Calculated properties

amorphous InGaZnO₄, O atom (bonded to 3 In at 2.06 to 2.13 Å), defect-free, quenched sample 4 by HSE06 on r²SCAN geometries (remark: such values missed their lab check; a learned potential made the glass) => quadrupole coupling C_Q of ¹⁷O 5.07 MHz